Simulation summary

Within r²SCAN ΔSCF on r²SCAN+rVV10 geometries, a surface Al atom (bonded to 3 O, and to N of the adsorbate; 2.1 Å below the adsorbate-free surface's top heavy atom; one of 2 alike) beside the adsorbed product of the step O-H* + Hf(NEtMe)4 → O-Hf(NEtMe)3* + HNEtMe on chlorinated α-Al2O3(0001), with 5.1 terminal Cl and 5.1 bridging OH per nm² (coverage 0.73 per nm²) (remark: its lab check passed, but had no case like this; the product may have lower forms) is found to have a core-level Al 2p3/2 binding-energy shift (relative to the substrate's own line) of -0.73 eV, an initial-state part of the Al 2p3/2 shift (relative to the substrate's own line) of -0.75 eV and a final-state (screening) part of the Al 2p3/2 shift (relative to the substrate's own line) of 0.02 eV.